Computed values

r2SCAN + SOC predicts that p-type carriers in Ba1 F2 O7 Si2 Y2 [P-1, no. 2] (remark: The holes are so heavy that they may hop rather than move in bands, which the calculation assumes) has a Seebeck coefficient at 600 K (doping 1e+18 per cm³) of 738 μV/K, a Seebeck coefficient at 600 K (doping 1e+19 per cm³) of 539 μV/K, a Seebeck coefficient at 600 K (doping 1e+20 per cm³) of 340 μV/K and a Seebeck coefficient at 600 K (doping 1e+21 per cm³) of 134 μV/K.